First-principles data

GW (G0W0 from PBE) run on Sc2O3 (P-3m1) finished: calculated band gap = 5.4 eV [measured: Sc2O3 (Ia-3): band gap 5.7 eV]